First-principles data

Crystal  Symmetry  System  Method  Remark  Result
CsRbK2Cl4  P2/m  -  DD-RSH-CAM  -  theoretical largest energy gap near the Fermi level 8.793 eV; theoretical E_gap (HOMO-LUMO) 8.793 eV
3R-CuAlO2  -  Se_O defect, 1/14 substitution  PBEsol  -  theoretical largest energy gap near the Fermi level 1.324 eV; theoretical E_gap (HOMO-LUMO) 1.324 eV
monoclinic NaInSeTe  Cc, #9  Bi_Te defect, 1/8 substitution  DD-r2SCANH  doubtful  theoretical largest energy gap near the Fermi level 1.742 eV
cubic Na3NbSe4  I-43m, #217  -  HSE06  -  theoretical largest energy gap near the Fermi level 2.042 eV; theoretical E_gap (HOMO-LUMO) 2.042 eV